Simulation summary

surface reaction Me-amd(ads) + NH₃(ads) → HMe-amd(ads) + NH₂(ads) on Co(0001), HMe-amd: N,N'-dimethylacetamidine, Me-amd: N,N'-dimethylacetamidinate by rev-vdW-DF2 => breaking N-H bond distance at the TS 1.48 Å, N···H distance in the TS geometry (bond making) 1.16 Å, magnitude of the imaginary vibrational wavenumber at the saddle point, slab kept rigid 382 1/cm, net Bader charge on the adsorbate in the activated complex -0.69 e, ZPE(TS) − ZPE(reactant state) -0.13 eV